With r2SCAN, we obtain for CuO6RhSr2 [I4/m] a Sr 4d PDOS at EF (states/eV/Sr atom) of 0.030, a Cu 3d PDOS at EF (states/eV/Cu atom) of 0.33, a Rh 4d PDOS at EF (states/eV/Rh atom) of 0.70 and an O 2p PDOS at EF (states/eV/O atom) of 0.15.

Calculations on Na2Ti(OH)6 [R-3] with r²SCAN+rVV10 yield an atomic volume of 8.8 Å³ per atom.

Calculations on ClF5K2Te [P21/c] with r2SCAN yield a CBM effective mass of 2.50 m0.

Calculations on Ni2RhSc4 [R-3m] with r2SCAN yield a Bader partial charge averaged over Sc sites of 1.44 e, a Bader partial charge averaged over Ni sites of -1.95 e and a Bader partial charge averaged over Rh sites of -1.86 e.

With r²SCAN+rVV10, we obtain for F6SnU [P2/c] an effective hole mass in the layer plane of 12 m0, a hole DOS effective mass of 9.7 m0, a valence-band effective DOS at room temperature of 7.6e+20 cm⁻³, a splitting between the top valence band and the next same-spin band of 0.00 eV and an energy separation between the spin-up and spin-down valence-band maxima of 1.63 eV.

Calculations on CuPd3Sb4Sr2 [P-4m2] with r2SCAN yield a ρ of 7.46 g/cc.

Calculations on C17H11NdO11 [P-1] with r²SCAN+rVV10 yield an E_form of -0.74 eV atom⁻¹.

With r2SCAN, we obtain for Cu3In3Mg2 [P63/mcm] an atomic volume of 18.5 Å³ per atom.

Calculations on AuHf4N3 [P63/mmc] with r2SCAN yield an Au 5d orbital occupancy per atom of 9.5, a band center ε_5d − EF of occupied Au states of -5.01 eV, a Hf 5d orbital occupancy per atom of 2.6, a band center ε_5d − EF of occupied Hf states of -3.91 eV, a N 2p orbital occupancy per atom of 4.1 and a band center ε_2p − EF of occupied N states of -5.87 eV.

Calculations on BaO8Se2Sr [R-3] with r²SCAN with spin–orbit coupling yield a magnitude of the valence-band spin splitting of 0.00 meV, a VB spin-splitting coefficient α of 0.00 eV Å, a conduction-band spin splitting Δc of 0.00 meV and a spin-splitting parameter α of the conduction band of 0.00 eV Å.

With HSE06, we obtain for BaFe4O12Sb2 [I4/m] a magnitude of the largest Fe magnetic moment within atomic spheres of 3.99 Bohr magnetons.

Calculations on TiPtBi [R-3m] with r²SCAN+rVV10 yield an Im ε_inter at ħω = 3 eV of 18 and an Im ε_inter at ħω = 5 eV of 11.